Simulation summary

ordered Sc$_2$Te$_{2.75}$Se$_{0.25}$ (space group C2) by hybrid DFT (HSE06) → mixing enthalpy with respect to Fddd Sc$_2$Te$_3$ and Fddd Sc$_2$Se$_3$ 5.666 meV per atom